Relaxed structures from a DFT study of Ru on Ti's site at the top of the slip by 1/3[-12-10] on (10-10) in Ti (P63/mmc)

They can include metastable forms and reference structures, such as a clean host or a free molecule. Learned potentials proposed many of the starting structures, and made any amorphous part.

A guest at one site (RuTi143, net moment 2.1 μB), relaxed in r2SCAN with the slip held:
144
Lattice="5.8718 -9.2776 0 5.8718 9.2776 0 0.4404 0 23.0666" pbc="T T T"
Ti 5.874 -5.797 0.767
Ti 2.935 -1.163 0.767
Ti 5.87 -1.156 0.775
Ti 8.808 -1.156 0.776
Ti 2.935 3.483 0.767
Ti 5.87 3.476 0.775
Ti 8.808 3.476 0.776
Ti 5.874 8.117 0.767
Ti 4.406 -3.483 1.645
Ti 7.338 -3.467 1.641
Ti 1.469 1.16 1.642
Ti 4.399 1.16 1.641
Ti 10.28 1.16 1.649
Ti 4.406 5.802 1.645
Ti 7.338 5.786 1.641
Ti 7.34 1.16 1.658
Ti 4.407 -5.805 3.319
Ti 7.337 -5.788 3.292
Ti 1.465 -1.17 3.292
Ti 4.404 -1.154 3.307
Ti 7.339 -1.152 3.337
Ti 10.279 -1.153 3.319
Ti 4.404 3.474 3.307
Ti 7.339 3.472 3.337
Ti 5.895 -8.118 4.216
Ti 2.941 -3.497 4.198
Ti 5.867 -3.469 4.212
Ti 8.813 -3.461 4.198
Ti 2.917 1.16 4.205
Ti 5.858 1.16 4.221
Ti 8.817 1.16 4.232
Ti 5.867 5.789 4.212
Ti 5.887 -5.808 5.835
Ti 2.926 -1.178 5.806
Ti 2.926 3.497 5.806
Ti 5.887 8.128 5.835
Ti 5.856 -1.149 5.87
Ti 8.819 -1.148 5.873
Ti 5.856 3.468 5.87
Ti 8.819 3.467 5.873
Ti 4.409 -3.466 6.793
Ti 7.338 -3.442 6.762
Ti 4.348 1.16 6.771
Ti 7.312 1.16 6.791
Ti 10.296 1.16 6.806
Ti 4.409 5.785 6.793
Ti 7.338 5.761 6.762
Ti 1.525 1.16 6.853
Ti 4.469 -5.81 8.336
Ti 7.388 -5.734 8.267
Ti 1.516 -1.224 8.267
Ti 10.341 -1.148 8.336
Ti 4.305 -1.128 8.38
Ti 7.325 -1.11 8.374
Ti 4.305 3.448 8.38
Ti 7.325 3.43 8.374
Ti 2.964 -3.496 9.36
Ti 8.836 -3.462 9.36
Ti 5.923 -3.444 9.393
Ti 8.873 1.16 9.424
Ti 5.923 5.763 9.393
Ti 5.937 -8.118 9.463
Ru 2.821 1.16 9.516
Ti 5.693 1.16 9.469
Ti 7.756 -5.862 10.872
Ti 1.884 -1.096 10.872
Ti 4.817 -5.796 10.981
Ti 7.773 -1.185 11.027
Ti 10.688 -1.162 10.981
Ti 7.773 3.504 11.027
Ti 4.903 -1.181 11.063
Ti 4.903 3.501 11.063
Ti 3.454 1.16 11.84
Ti 3.324 -3.456 12.046
Ti 9.196 -3.503 12.046
Ti 6.328 -8.118 12.062
Ti 6.287 -3.506 12.056
Ti 6.36 1.16 12.061
Ti 9.263 1.16 12.077
Ti 6.287 5.825 12.056
Ti 6.311 -5.792 13.603
Ti 6.329 -1.164 13.63
Ti 9.255 -1.173 13.611
Ti 3.353 -1.123 13.574
Ti 3.353 3.442 13.574
Ti 6.329 3.483 13.63
Ti 9.255 3.493 13.611
Ti 6.311 8.112 13.603
Ti 4.823 -3.462 14.531
Ti 7.778 -3.485 14.547
Ti 1.91 1.16 14.517
Ti 4.861 1.16 14.52
Ti 10.726 1.16 14.545
Ti 4.823 5.781 14.531
Ti 7.778 5.805 14.547
Ti 7.797 1.16 14.559
Ti 4.844 -5.795 16.172
Ti 7.783 -5.808 16.17
Ti 1.912 -1.15 16.17
Ti 4.838 -1.156 16.172
Ti 7.783 -1.164 16.187
Ti 10.716 -1.164 16.172
Ti 4.838 3.475 16.172
Ti 7.783 3.483 16.187
Ti 6.317 -8.118 17.069
Ti 3.373 -3.479 17.073
Ti 6.307 -3.479 17.06
Ti 9.244 -3.48 17.073
Ti 3.384 1.16 17.057
Ti 6.312 1.16 17.063
Ti 9.253 1.16 17.075
Ti 6.307 5.799 17.06
Ti 6.312 -5.796 18.737
Ti 3.375 -1.156 18.737
Ti 6.311 -1.159 18.738
Ti 9.252 -1.16 18.744
Ti 3.375 3.475 18.737
Ti 6.311 3.479 18.738
Ti 9.252 3.48 18.744
Ti 6.312 8.115 18.737
Ti 4.843 -3.477 19.612
Ti 7.78 -3.477 19.61
Ti 1.908 1.16 19.608
Ti 4.845 1.16 19.61
Ti 7.78 1.16 19.612
Ti 10.719 1.16 19.614
Ti 4.843 5.796 19.612
Ti 7.78 5.796 19.61
Ti 4.845 -5.798 21.293
Ti 7.78 -5.798 21.289
Ti 1.908 -1.16 21.289
Ti 4.844 -1.158 21.292
Ti 7.78 -1.16 21.295
Ti 10.717 -1.16 21.293
Ti 4.844 3.477 21.292
Ti 7.78 3.479 21.295
Ti 6.313 -8.118 22.157
Ti 3.377 -3.482 22.157
Ti 6.311 -3.477 22.157
Ti 9.249 -3.476 22.157
Ti 3.375 1.16 22.156
Ti 6.314 1.16 22.16
Ti 9.248 1.16 22.16
Ti 6.311 5.796 22.157

A guest at one site (RuTi143), relaxed in r2SCAN with the slip held:
144
Lattice="5.8718 -9.2776 0 5.8718 9.2776 0 0.4404 0 23.0666" pbc="T T T"
Ti 5.977 -5.799 0.708
Ti 8.826 3.479 0.744
Ti 2.917 -1.177 0.777
Ti 5.854 -1.176 0.759
Ti 8.789 -1.143 0.777
Ti 2.907 3.479 0.827
Ti 5.849 3.479 0.782
Ti 5.854 8.134 0.759
Ti 4.417 -3.508 1.618
Ti 4.399 1.149 1.64
Ti 7.335 1.172 1.631
Ti 10.289 1.189 1.618
Ti 4.399 5.809 1.64
Ti 7.335 5.787 1.631
Ti 7.335 -3.45 1.677
Ti 1.464 1.131 1.677
Ti 4.425 -5.799 3.301
Ti 7.324 -5.799 3.308
Ti 1.462 -1.171 3.324
Ti 4.402 -1.17 3.303
Ti 7.334 -1.149 3.324
Ti 10.274 -1.15 3.303
Ti 4.402 3.479 3.314
Ti 7.351 3.479 3.305
Ti 5.87 -8.123 4.219
Ti 2.94 -3.483 4.191
Ti 5.87 -3.474 4.219
Ti 8.808 -3.48 4.211
Ti 2.936 1.161 4.211
Ti 5.869 1.163 4.197
Ti 8.812 1.164 4.191
Ti 5.869 5.795 4.197
Ti 5.874 -5.799 5.841
Ti 2.939 -1.166 5.838
Ti 5.868 -1.154 5.844
Ti 8.81 -1.153 5.838
Ti 2.931 3.479 5.844
Ti 5.872 3.479 5.836
Ti 8.814 3.479 5.832
Ti 5.868 8.112 5.844
Ti 4.404 -3.481 6.774
Ti 7.34 -3.475 6.775
Ti 1.468 1.155 6.775
Ti 4.402 1.161 6.771
Ti 7.341 1.163 6.766
Ti 10.276 1.161 6.774
Ti 4.402 5.797 6.771
Ti 7.341 5.795 6.766
Ti 4.401 -5.799 8.34
Ti 7.339 -5.799 8.343
Ti 1.469 -1.163 8.341
Ti 4.403 -1.159 8.34
Ti 7.341 -1.156 8.341
Ti 10.274 -1.16 8.34
Ti 4.405 3.479 8.339
Ti 7.341 3.479 8.338
Ti 5.872 -8.118 9.383
Ti 2.935 -3.478 9.384
Ti 5.872 -3.479 9.383
Ti 8.809 -3.481 9.386
Ti 2.937 1.161 9.386
Ti 5.871 1.159 9.38
Ti 8.807 1.159 9.384
Ti 5.871 5.799 9.38
Ti 4.846 -5.799 11.007
Ti 7.781 -5.799 11.013
Ti 1.908 -1.161 11.007
Ti 4.844 -1.159 11.008
Ti 7.78 -1.159 11.007
Ti 10.716 -1.16 11.008
Ti 4.842 3.479 11.005
Ti 7.781 3.479 11.008
Ti 6.312 -8.116 12.05
Ti 6.312 -3.481 12.05
Ti 6.312 1.159 12.046
Ti 6.312 5.799 12.046
Ti 3.378 -3.48 12.051
Ti 9.247 -3.478 12.05
Ti 3.375 1.158 12.05
Ti 9.25 1.16 12.051
Ti 6.308 -5.799 13.624
Ti 3.374 -1.159 13.621
Ti 6.314 -1.163 13.617
Ti 9.246 -1.16 13.621
Ti 3.379 3.479 13.619
Ti 6.312 3.479 13.615
Ti 9.251 3.479 13.624
Ti 6.314 8.121 13.617
Ti 4.848 1.152 14.545
Ti 7.779 1.161 14.547
Ti 4.848 5.806 14.545
Ti 7.779 5.797 14.547
Ti 4.843 -3.479 14.554
Ti 7.779 -3.485 14.551
Ti 1.907 1.166 14.551
Ti 10.715 1.16 14.554
Ti 4.849 -5.799 16.198
Ti 7.777 -5.799 16.207
Ti 1.905 -1.164 16.178
Ti 4.847 -1.167 16.197
Ti 7.777 -1.156 16.178
Ti 10.719 -1.153 16.197
Ti 4.84 3.479 16.168
Ti 7.784 3.479 16.189
Ti 6.325 -8.116 17.079
Ti 3.37 -3.481 17.077
Ti 6.325 -3.481 17.079
Ti 9.249 -3.473 17.063
Ti 3.377 1.153 17.063
Ti 6.305 1.165 17.078
Ti 9.242 1.161 17.077
Ti 6.305 5.793 17.078
Ti 6.317 -1.152 18.747
Ti 9.233 -1.181 18.747
Ti 3.361 -1.138 18.747
Ti 3.417 3.479 18.704
Ti 6.317 8.11 18.747
Ti 6.269 -5.799 18.786
Ti 6.324 3.479 18.758
Ti 9.259 3.479 18.768
Ti 7.775 -3.508 19.642
Ti 4.834 -3.433 19.593
Ti 10.706 1.114 19.593
Ti 1.904 1.188 19.642
Ti 4.85 1.176 19.628
Ti 7.79 1.16 19.617
Ti 4.85 5.782 19.628
Ti 7.79 5.798 19.617
Ru 8.176 -5.799 21.015
Ti 4.844 -5.799 21.235
Ti 7.703 -1.201 21.304
Ti 10.646 -1.175 21.319
Ti 1.832 -1.118 21.304
Ti 4.774 -1.144 21.319
Ti 4.796 3.479 21.297
Ti 7.729 3.479 21.306
Ti 6.351 -8.076 22.109
Ti 3.394 -3.495 22.141
Ti 6.351 -3.521 22.109
Ti 9.266 1.175 22.141
Ti 9.194 -3.493 22.19
Ti 3.323 1.173 22.19
Ti 6.31 1.157 22.168
Ti 6.31 5.802 22.168
